First-principles data

a (110)-oriented AlNiIrZr surface (F-43m, cubic) (4.4 Å film) was studied in LDA, where its E_vac − EF equals 3.62 eV.
A (10-10) surface slab of GaPdMg (about 8 Å thick (on the ordered crystal's own axes)) was studied in MS0, where its E_vac − EF equals 4.24 eV.
A (100) surface slab of BiIn2Sr (about 10 Å thick (on the ordered crystal's own axes)) was studied in TM, where its E_vac − EF equals 3.41 eV.
Within r2SCAN, the (10-10) surface of ScIrSn (P-62m) (13.0 Å film) is found to have an E_vac − EF of 4.11 eV.